DFT (PBE) predicts that AsNbO6Pb in P312, No. 149 has a lowest ω_opt(Γ) (< 0 if imaginary) of -50.65 cm⁻¹.

PET-OMat-S (machine-learned potential) predicts that ordered In0.5Al0.5N in P3m1, No. 156 ((0001) in-plane biaxial strain of +2%, no out-of-plane cell relaxation) has a strain energy Es of 11.01 meV atom⁻¹ and an average in-plane stress (tensile positive) of 6.404 GPa.

PET-OMat-S (machine-learned potential) gives ordered Sn0.4Ge0.6 in R-3m, No. 166 (-1.6% biaxial strain parallel to (0001)) a cell volume per atom of 28.1 Å³ per atom.

DFT (PBE) gives CN2Ta2W in Amm2, No. 38 (+2.4% biaxial strain parallel to (100)) a DOS near EF (about ±0.2 eV) of 0.062 states/eV per atom, a strain energy Es of 29.46 meV atom⁻¹ and an average in-plane stress (tensile positive) of 17.39 GPa.

DFT (PBE) gives Hf2O9Pb3Zr in Cmm2, No. 35 a directional harmonic mean hole mass ⟨1/mh*⟩⁻¹ of 0.627 m_e.

PBE+D3(BJ) gives Mo2S3Se in P3m1 (-0.5% uniaxial strain along [1-100]) a lattice parameter a of 3.168 Å, a unit-cell edge length c of 12.24 Å, a theoretical density of 5.712 g/cc, an average nearest-neighbor distance ⟨dNN⟩ of 2.417 Å, a minimum distance from Mo to its nearest neighbors of 2.393 Å and a maximum first-shell Mo–neighbour separation r_max of 2.519 Å.

PET-OMAD-S (machine-learned potential) predicts that ordered Ga0.5Al0.5P in P3m1, No. 156 has an elastic constant C44 of 35.27 GPa.

PBE+D3(BJ) predicts that WMoTe4 in P-6m2 has an elastic constant C33 of 69.70 GPa, an elastic constant C44 of 30.64 GPa and a Poisson's ratio (Hill) of 0.171.